* rhombohedral Sb(0001)/tetragonal AgTcO4(001) Schottky contact: r2SCAN+rVV10 with HSE06 band edges (remark: this method failed a lab check: a barrier's change between two metals on one substrate) n-SBH 0.26 eV, p-SBH 2.26 eV
* bct In(110)/γ-Li3PO4(100) Schottky contact: r2SCAN+rVV10 with HSE06 band edges (remark: this method failed a lab check: a barrier's change between two metals on one substrate) n-SBH 3.92 eV, p-SBH 4.04 eV
* monolayer MoTe2 on NiAl(110): r2SCAN+rVV10 ideal work of separation (unrelaxed) 0.714 J/m2, interlayer spacing at the contact 2.676 angstrom, contact work function 4.886 eV, vacuum level change (sheet-covered minus bare surface) -0.663 eV
* MgCu2-type HfMo2(100)/scheelite-type SrZnF4(001) Schottky contact: r2SCAN+rVV10 with HSE06 band edges (remark: this method failed a lab check: a barrier's change between two metals on one substrate) n-SBH 0.40 eV, p-SBH 7.26 eV
* orthorhombic ZnSiN2(010)/cubic ZrO2(110) heterojunction: r2SCAN+rVV10 with HSE06 band edges valence-band edge of ZnSiN2 above that of ZrO2 1.59 eV, conduction-band edge of ZnSiN2 above that of ZrO2 1.48 eV
* phosphorus replacing germanium or silicon at the interface of PtSi(110) on Si0.5Ge0.5(111), 1.25×10¹⁴ atoms/cm²: DFT-r2SCAN (remark: the reference site may not be converged; a lone dopant may differ; an idealized interface; this method failed its lab check) energy to transfer the dopant from the Si0.5Ge0.5 interior to the interface -1.18 eV, energy to transfer the dopant from the PtSi interior to the interface -1.86 eV, impurity energy difference (PtSi bulk minus Si0.5Ge0.5 bulk) 0.67 eV
* film of orthorhombic Ag2GeO3(011) on tetragonal InGaSb2(100) [zincblende (110)]: r2SCAN+rVV10 work per unit area to separate the interface into two free surfaces 1.44 J/m2, closest atomic contact across the interface 2.15 angstrom, interface dipole 0.36 eV
* film of hexagonal ScB2(0001) on InSe(0001) (P-6m2): r2SCAN+rVV10 (remark: this method failed a lab check: work of separation) work per unit area to separate the interface into two free surfaces 2.04 J/m2
* Bi_Ge or Bi_Si at the Si0.5Ge0.5/Si(111) interface, 0.65×10¹⁴ atoms/cm²: DFT-r2SCAN (remark: the alloy is an ordered stand-in) E(impurity at interface) − E(impurity in bulk Si) 0.00 eV, energy to transfer the dopant from the Si0.5Ge0.5 interior to the interface -0.06 eV
* Re(0001)/rock salt-structured TaN(110) stack: r2SCAN+rVV10 metal–substrate distance 2.04 angstrom
* film of B2 TmTl(100) on tetragonal AlInP2(001) [zincblende (100)]: r2SCAN+rVV10 closest atomic contact across the interface 2.68 angstrom, interface dipole -0.41 eV
* substitutional Sn on the Si site at the type-B CoSi2/Si(111) interface, 1.95×10¹⁴ atoms/cm²: DFT-HSE06 (remark: an idealized interface; the same calculation in r2SCAN failed its lab check) change in electron barrier height upon doping -0.09 eV